First-principles data

When manganese(II) orthosilicate (space group I$\bar{4}$) is calculated with r²SCAN, the net spin moment is 0.0 μB/atom.
We ran PBE on SiO2 (space group I4/mcm) and found that its mass density is 2.24 g/cm³, its energy relative to competing phases is 401 meV atom⁻¹ and its cohesive energy of the solid is 5.99 eV atom⁻¹. In experiments on SiO2 (amorphous, fused quartz fiber), the density is 2.2 g/cm³. In experiments on SiO2 (quartz, P3121), the cohesive energy is 6.395 eV per atom (0 K).
When YPtSn (space group Imm2) is calculated with r²SCAN, the net spin moment is 0.0 μB/atom.
When Fe$_{3}$(H$_{2}$PO$_{4}$)(PO$_{4}$)(OH)$_{5}$·H$_{2}$O (space group Cm) is calculated with r²SCAN+rVV10, the computed E$_{g}$ (direct) is 1.58 eV.
When Bi$_{2}$AuK$_{5}$ (space group I4/mcm) is calculated with r²SCAN+rVV10, the mass density is 4.44 g/cm³ and the cohesive energy of the solid is 2.08 eV atom⁻¹.
When Sr$_{2}$TeO$_{5}$ (space group C2/m) is calculated with PBE, the mass density is 5.56 g/cm³ and the cohesive energy of the solid is 4.73 eV atom⁻¹.
When Fe$_{12}$As$_{5}$ (space group R32) is calculated with r²SCAN, the E$_{f}$ is 0.0 eV atom⁻¹.
We ran r²SCAN+U on FrFeSn₂O₆ (space group Cm, #8) and found that its net spin moment is 0.0 μB/atom.
When BeFe$_{2}$ (space group I4/mcm) is calculated with PBE, the mass density is 6.71 g/cm³, the energy relative to competing phases is 29 meV atom⁻¹, the cohesive energy of the solid is 4.63 eV atom⁻¹ and the total DOS at the Fermi energy is 0.73 per eV per atom.
When Sn$_{4}$MoHf (space group P4/nbm) is calculated with r²SCAN, the net spin moment is 0.0 μB/atom.
We ran PBEsol on PbCsBr$_{2}$Cl (space group Pnma) and found that its cell volume per atom is 37 Å³ per atom.
When Tl5Tm2Bi3Te10 (space group Cmcm) (element: Tl) is calculated with a learned potential, harmonic, on a structure that the potential relaxed and DFT didn't, the frequency of the softest zone-centre optic mode with a machine-learning interatomic potential (negative when imaginary) is 24 cm⁻¹, the maximum phonon frequency at Γ from a machine-learned interatomic potential (no NAC) is 151 cm⁻¹, the lowest vibrational wavenumber among modes that double the unit cell (machine-learned force field, negative when imaginary) is 15 cm⁻¹, the imaginary soft-mode frequency from an ML potential (most negative value, 0 if none) is 0 cm⁻¹, the phonon ω$_{max}$ (MLIP) is 151 cm⁻¹ and the first moment of the normalised phonon DOS from a machine-learned potential is 73 cm⁻¹.
When Th$_{2}$YSiN$_{5}$ (space group Pna2$_{1}$) is calculated with G0W0 from r²SCAN, the computed minimum direct gap minus fundamental gap from G0W0, excluding exciton binding is 0.02 eV.
We ran r²SCAN on ReSm$_{3}$C (space group Pmmm) (remark: 4f moments left out) and found that its largest atom-resolved magnetic moment is 0.58 Bohr magnetons, its net magnetization is 0.00 T, its absolute DOS spin polarization at E$_{F}$ is 0.0 % and its energy of the lowest non-ferromagnetic order relative to the ferromagnetic state is -18 meV per magnetic atom.
When BaNiOsO6 (space group P312) is calculated with r²SCAN+U, the E$_{f}$ is -1.7 eV atom⁻¹.
When Ni$_{5}$Bi$_{2}$O$_{12}$ (space group C2/m) is calculated with r²SCAN+rVV10, the largest atom-resolved magnetic moment is 1.55 Bohr magnetons and the energy of the lowest non-ferromagnetic order relative to the ferromagnetic state is -3 meV per magnetic atom.
We ran r²SCAN on NaAlTe2 (space group P-4m2) and found that its cell volume per atom is 34 Å³ per atom.
We ran r²SCAN on FeVB$_{2}$ (space group Pmc2$_{1}$) and found that its cell volume per atom is 9 Å³ per atom.
We ran r²SCAN on CaEuBe2O4 (space group I-4) and found that its mass density is 5.33 g/cm³, its energy relative to competing phases is 213 meV atom⁻¹ and its cohesive energy of the solid is 5.74 eV atom⁻¹.
When ScW4B5 (space group Cmcm) is calculated with r²SCAN, the cell volume per atom is 11 Å³ per atom.
When Bi2MnTe3I2 (space group R-3m) is calculated with r²SCAN+rVV10, the E$_{f}$ is -0.5 eV atom⁻¹.
When Ag$_{6}$Ti$_{11}$ (space group I4/mmm) is calculated with r²SCAN, the mass density is 6.69 g/cm³, the energy relative to competing phases is 22 meV atom⁻¹, the cohesive energy of the solid is 4.07 eV atom⁻¹ and the total DOS at the Fermi energy is 0.68 per eV per atom.
When ScCeSrO$_{4}$ (space group Cmc2$_{1}$) is calculated with r²SCAN+U, the cell volume per atom is 15 Å³ per atom.
When AuLi$_{3}$S$_{2}$ (space group Ibam) is calculated with PBE, the mass density is 4.50 g/cm³, the energy relative to competing phases is -9 meV atom⁻¹ and the cohesive energy of the solid is 3.39 eV atom⁻¹.